DFT results

r2SCAN predicts that MoWPt4NiSi5 in Pm has an avg. distance from Mo to its 7 NNs of 2.554 angstrom and an avg. distance from W to its 7 NNs of 2.538 angstrom.